silver indium telluride (Ag2InTe3) (space group No. 9) | r2SCAN+rVV10 (remark: metallic, and in good metals electrons carry most of the heat) | bulk/shear modulus ratio 5.68 | vl 3.06 km/s | transverse elastic wave velocity vt 1.16 km/s | average sound velocity 1.31 km/s | characteristic Debye temperature Θ 123 K | minimum lattice thermal conductivity κ_min 0.29 W/mK
thallium aluminum sulfide (TlAlS2) (space group No. 15) | r2SCAN+rVV10 | shear modulus μ 12.3 GPa | Young's modulus E 33.4 GPa | Poisson's ratio (μ) 0.36 | mass per unit volume 5.00 g/cc | bulk modulus of elasticity 40.0 GPa | universal anisotropy index A^U 3.0